Simulation summary

| compound | symmetry | case | functional | remark | work function [eV] |
|---|---|---|---|---|---|
| Ti2WCo3Ge3 | Amm2 | (010) surface, 15.7 Å film | r2SCAN | doubtful | 3.87 |